DFT results

In3Al5P6As2 (Pm, #6), Hf_In center (site 2 of 3), 1 in 6; DFT (LDA) (remark: doubtful: it includes the strain energy of another functional's geometry); substitutional energy 0.4 eV
ZrCuGa (Imm2), neutral Ga vacancy, 24-atom cell, from the pure elements; hybrid DFT (HSE06) (remark: doubtful: it includes the strain energy of another functional's geometry); formation enthalpy 3.2 eV
In7NP6 (Cm, #8); DFT (r2SCAN); computed occupied-unoccupied gap 0.000 eV
(10-10) MgYTl surface (P-62m, #189), 19.4 Å film; vdW-DF-C09; computed bandgap energy 0.0 eV
YCd2SbO6 (R3, #146), P_Sb center, 1 in 4; GW (G₀W₀@HSE06); computed largest eigenvalue gap in the neighborhood of the Fermi level 3.721 eV; computed occupied-unoccupied gap 3.721 eV
GaGe2Sb (I-42d, #122), Ga_Sb^× center, 32-atom cell, from the pure elements; optB88-vdW (remark: doubtful: it includes the strain energy of another functional's geometry); formation enthalpy -0.1 eV
InAl2As2Sb (I-4m2, #119); DFT-PBEsol; ΔEf -0.2 eV atom⁻¹
CuTeSeCl (P21/c, #14), 2D sheet, 3 layers; r2SCAN+D4; cleaving energy 0.3 J/m^2
(100) LaPtGe3 surface (P2/m, #10), 12.7 Å film; DFT-PBEsol; E_vac − EF 4.1 eV
CoAg2Cu (Pmm2, #25), Mn_Cu center, 25% Mn; r2SCAN+rVV10 (remark: doubtful: the cells may be in different spin or electronic states, so their differences needn't come from the stated change); near-Fermi-level density of states (DOS, window half-width ≈ 0.4 eV) 0.452 states/eV per atom; degree of spin polarisation around EF -34.76 %; total magnetic moment per cell 11.62 Bohr magnetons
(100) CuBiSF2 surface (Cmcm, #63), 7.7 Å film; hybrid DFT (HSE06); E_surf 0.2 J/m^2
Ga4AlN2As3 (Cm, #8); hybrid DFT (HSE06); near-Fermi-level density of states (DOS, window half-width ≈ 0.4 eV) 0.061 states/eV per atom
Rb2CoS2 (Ibam, #72), P_S center, 25% P; optB88-vdW (remark: not the ground state); near-Fermi-level density of states (DOS, window half-width ≈ 0.4 eV) 0.559 states/eV per atom; degree of spin polarisation around EF -4.09 %; total magnetic moment per cell 2.956 Bohr magnetons; highest spin magnetic moment among all atomic sites 1.028 Bohr magnetons
Pt5Ag (P4/mmm, #123), V_Ag^× center, 24-atom cell; DFT (r2SCAN); average outward movement of the atoms coordinating the defect site -0.022 Å; displacement d_max of the most displaced host atom 0.034 Å
Pt2AgB (P21/m, #11); hybrid DFT (HSE06); near-Fermi-level density of states (DOS, window half-width ≈ 0.2 eV) 0.182 states/eV per atom
(110) Pt2Pd3Cu surface (P4/mmm, #123), 5.8 Å film; DFT (r2SCAN); E_surf 1.9 J/m^2
Y4S3O4 (Amm2, #38), F_O center (site 2 of 3), 1 in 12; DFT (LDA) (remark: doubtful); total magnetic moment per cell 0.337 Bohr magnetons; highest spin magnetic moment among all atomic sites 0.068 Bohr magnetons
SrSiO3 (Pm-3m, #221), Bi_Sr center, 1 in 8; HSEsol (remark: doubtful); total magnetic moment per cell 0.000 Bohr magnetons; highest spin magnetic moment among all atomic sites 0.000 Bohr magnetons
Cu2GeS3 (Imm2); AM05; near-Fermi-level density of states (DOS, window half-width ≈ 0.4 eV) 0.133 states/eV per atom
Co4Ni3 (Immm, #71); PET-OMat-S (machine-learned potential); compression modulus 183 GPa
Ti2MnIr2CoAl2 (P-4m2, #115); DFT (r2SCAN) (remark: doubtful); near-Fermi-level density of states (DOS, window half-width ≈ 0.4 eV) 0.355 states/eV per atom; highest spin magnetic moment among all atomic sites 1.502 Bohr magnetons
Hf2Nb2Ti3C7 (R-3m, #166); DFT-PBEsol; ΔEf -0.8 eV atom⁻¹
(110) Pd4SiP surface (I41/amd, #141), 8.0 Å film; DFT (r2SCAN); E_surf 1.1 J/m^2
RuFeRhGa (F-43m, #216), Ag_Ru center, 1 in 8; DFT-PBEsol; near-Fermi-level density of states (DOS, window half-width ≈ 0.4 eV) 0.630 states/eV per atom; degree of spin polarisation around EF 14.53 %; total magnetic moment per cell 33.22 Bohr magnetons; highest spin magnetic moment among all atomic sites 3.113 Bohr magnetons
(11-20) Y5N surface (R-3m, #166), 6.9 Å film; HSEsol; near-Fermi-level density of states (DOS, window half-width ≈ 0.2 eV) 1.093 states/eV per atom
Rb2FeI4 (P21, #4), V_I^× center (site 1 of 4), 28-atom cell; hybrid DFT (HSE06); computed occupied-unoccupied gap 0.518 eV; total magnetic moment per cell 15 Bohr magnetons; highest spin magnetic moment among all atomic sites 3.582 Bohr magnetons
Ni3AuInBi (P3m1), (11-20) surface, 4.4 Å film; SevenNet-0 (machine-learned potential); E_surf 0.6 J/m^2
FeGe2 (I4/mcm, #140), In_Ge center, 1 in 16; hybrid DFT (HSE06); near-Fermi-level density of states (DOS, window half-width ≈ 0.4 eV) 0.286 states/eV per atom; degree of spin polarisation around EF 5.77 %; highest spin magnetic moment among all atomic sites 2.731 Bohr magnetons
WRh3 (P63/mmc), Sr substituting for Rh, 1 in 18; DFT (r2SCAN); lattice parameter a 5.554 Å; lattice constant c 4.407 Å; average distance from the dopant site to its 12 nearest neighbors 2.866 Å; change in average atomic volume 4.423 %
Ti5NbZn6 (Immm); MACE-MPA-0 (machine-learned potential); min. optical phonon freq. at Γ (imag. as negative) 103.4 cm⁻¹
Pd4Pt4Si3Ge (I4mm, #107); DFT (r2SCAN); computed bandgap energy 0.0 eV
Ta2Ti2Mo5 (Fmm2, #42); SCAN+rVV10 (remark: doubtful: it includes the strain energy of another functional's geometry); ΔEf -0.1 eV atom⁻¹